DFT results

Y2NiPt3Ge4 [P-4m2], (112) surface, ending in PtGe over Y2NiPtGe2 by r²SCAN => vacuum work function 4.21 eV